According to r2SCAN meta-GGA, an O atom (bonded to 3 Ga; 3.53 Å from the defect) at an O vacancy (charge 0; the missing O was bonded to 3 Ga; nearest metals Ga at 1.2 Å, Ga at 1.7 Å, Ga at 2.6 Å, Ga at 3.1 Å and Ga at 3.1 Å) in amorphous Ga-Zn-O with Ga:Zn = 5:1 (remark: such values missed their lab check; a learned potential made the glass; includes a lasting rearrangement of the glass) has a quadrupole coupling C_Q of ¹⁷O of 5.34 MHz and a field-gradient asymmetry η of 0.54.
At the HSE06 on r²SCAN geometries level, an O atom (bonded to 2 In and 1 Ga; 2.18 Å from the defect) at an O vacancy with two H 3.5 and 4.1 Å away (charge 0; as two H on metals; the missing O was bonded to 1 In and 2 Ga; the metals nearest to the vacant site are Ga at 2.0 Å, In at 2.0 Å, Ga at 2.3 Å, In at 3.0 Å and In at 3.5 Å) in amorphous In-Ga oxide (In:Ga = 1:2) (remark: such values missed their lab check; a learned potential made the glass) shows a quadrupole coupling C_Q of ¹⁷O of 5.86 MHz.